DFT results

aluminum gallium magnesium oxide (AlGaMgO4) (space group No. 160), nitrogen substitutional on oxygen (N_O) (next to 1 Ga and 3 Mg), 6.25% N by GGA-PBE → net magnetic moment of the simulation cell (spin only) 0.999 Bohr magnetons, max. atomic spin moment m_s 0.515 Bohr magnetons
gallium aluminum nitride (Ga2AlN3) (space group No. 44), titanium substitutional on gallium (Ti_Ga), 1 in 10 by optB88-vdW → net magnetic moment of the simulation cell (spin only) 0.925 Bohr magnetons, max. atomic spin moment m_s 0.729 Bohr magnetons
SiGe5N8 (space group Pm), neutral Ge vacancy (site 4 of 5), 28-atom cell by rSCAN → net magnetic moment of the simulation cell (spin only) 3.999 Bohr magnetons, max. atomic spin moment m_s 0.785 Bohr magnetons
BN (space group No. 187), carbon substitutional on nitrogen (C_N) (site 1 of 2), 7.14% C by mBJ → net magnetic moment of the simulation cell (spin only) 1 Bohr magnetons, max. atomic spin moment m_s 0.343 Bohr magnetons
HfSeS (space group P3m1), Ga substituting for Hf (site 1 of 2), 1 in 8 by r²SCAN (remark: doubtful) → net magnetic moment of the simulation cell (spin only) 0.394 Bohr magnetons, max. atomic spin moment m_s 0.044 Bohr magnetons
ilmenite-type SnMgO3, sodium substitutional on magnesium (Na_Mg), 1 in 8 by r²SCAN → net magnetic moment of the simulation cell (spin only) 1 Bohr magnetons, max. atomic spin moment m_s 0.094 Bohr magnetons
barium zirconium tin oxide (Ba2ZrSnO6) (space group No. 123), indium substitutional on zirconium (In_Zr), 1 in 4 by GGA-PBEsol (remark: doubtful) → net magnetic moment of the simulation cell (spin only) 0.321 Bohr magnetons, max. atomic spin moment m_s 0.029 Bohr magnetons
Al8As7Bi (space group Pmm2), neutral Al vacancy (site 3 of 6), 32-atom cell by TPSS (remark: doubtful) → net magnetic moment of the simulation cell (spin only) 0.208 Bohr magnetons, max. atomic spin moment m_s 0.030 Bohr magnetons
gallium aluminum nitride (Ga3AlN4) (space group No. 156), neutral nitrogen vacancy (V_N) (site 3 of 4), 32-atom cell by revPBE+D3 (remark: doubtful) → net magnetic moment of the simulation cell (spin only) 0.500 Bohr magnetons, max. atomic spin moment m_s 0.030 Bohr magnetons
wurtzite InN (space group P63mc), C substituting for N, 5.56% C by GGA-PBE (remark: doubtful: the moment doesn't fit the electron count, so bands are partly filled on this k-mesh) → net magnetic moment of the simulation cell (spin only) 0.799 Bohr magnetons, max. atomic spin moment m_s 0.186 Bohr magnetons
zirconium titanium oxide (ZrTi3O8) (space group No. 6), neutral zirconium self-interstitial (Zr_i), 24-atom cell by PW91 (remark: doubtful: the moment doesn't fit the electron count, so bands are partly filled on this k-mesh) → net magnetic moment of the simulation cell (spin only) 1.778 Bohr magnetons, max. atomic spin moment m_s 0.345 Bohr magnetons
half-Heusler BiCoZr, neutral zirconium antisite on the cobalt site (Zr_Co), 24-atom cell by r²SCAN (remark: doubtful) → net magnetic moment of the simulation cell (spin only) 5 Bohr magnetons
cadmium zinc selenide (Cd5ZnSe6) (space group No. 146), neutral cadmium vacancy (V_Cd) (site 3 of 3), 24-atom cell by r²SCAN (remark: doubtful: the moment doesn't fit the electron count, so bands are partly filled on this k-mesh) → net magnetic moment of the simulation cell (spin only) 1.482 Bohr magnetons, max. atomic spin moment m_s 0.201 Bohr magnetons
SnGe3Si2N8 (space group No. 6), neutral germanium vacancy (V_Ge) (site 1 of 3), 28-atom cell by GGA-PBE → net magnetic moment of the simulation cell (spin only) 4 Bohr magnetons
SnZnSeTe (space group P3m1), Cu substituting for Sn (3-fold site), 1 in 8 by LDA (remark: doubtful: the moment doesn't fit the electron count, so bands are partly filled on this k-mesh) → net magnetic moment of the simulation cell (spin only) 0.554 Bohr magnetons, max. atomic spin moment m_s 0.102 Bohr magnetons
O3-type CrNaS2, neutral sulfur vacancy (V_S), 28-atom cell by mBJ → net magnetic moment of the simulation cell (spin only) 21 Bohr magnetons, max. atomic spin moment m_s 2.846 Bohr magnetons
tungsten molybdenum telluride (WMoTe4), bromine substitutional on tellurium (Br_Te) (next to 2 Mo and 1 W) in a sheet, 6.25% Br by GGA-PBE (remark: doubtful) → net magnetic moment of the simulation cell (spin only) 0.339 Bohr magnetons, max. atomic spin moment m_s 0.090 Bohr magnetons
titanium vanadium oxide (Ti3VO8) (space group No. 6), neutral titanium vacancy (Vac_Ti) (site 1 of 3), 24-atom cell by LDA+U → net magnetic moment of the simulation cell (spin only) 2 Bohr magnetons, max. atomic spin moment m_s 0.558 Bohr magnetons
LuAsO4 (space group I41/amd), neutral Lu vacancy, 48-atom cell by r²SCAN+rVV10 → net magnetic moment of the simulation cell (spin only) 3 Bohr magnetons, max. atomic spin moment m_s 0.251 Bohr magnetons
Mg2GeSiO6 (space group R3), neutral Ge vacancy, 40-atom cell by vdW-DF2 → net magnetic moment of the simulation cell (spin only) 4 Bohr magnetons, max. atomic spin moment m_s 0.578 Bohr magnetons
willemite-II Si3N4 (space group I-43d), neutral N interstitial, 28-atom cell by r²SCAN → net magnetic moment of the simulation cell (spin only) 1 Bohr magnetons, max. atomic spin moment m_s 0.249 Bohr magnetons
indium gallium aluminum arsenide (InGa2Al3As6) (space group No. 6), neutral arsenic vacancy (V_As) (site 5 of 6), 24-atom cell by LDA (remark: doubtful) → net magnetic moment of the simulation cell (spin only) 0.000 Bohr magnetons, max. atomic spin moment m_s 0.000 Bohr magnetons
Zr2SeTe3 (space group No. 156), iodine substitutional on tellurium (I_Te) (site 1 of 3), under -0.5% of biaxial strain in the (0001) plane, 16.7% I by rev-vdW-DF2 (remark: doubtful: the moment doesn't fit the electron count, so bands are partly filled on this k-mesh) → net magnetic moment of the simulation cell (spin only) 0.794 Bohr magnetons, max. atomic spin moment m_s 0.357 Bohr magnetons
monoclinic AlGaO3, neutral gallium vacancy (V_Ga), 30-atom cell by revPBE → net magnetic moment of the simulation cell (spin only) 3 Bohr magnetons, max. atomic spin moment m_s 0.362 Bohr magnetons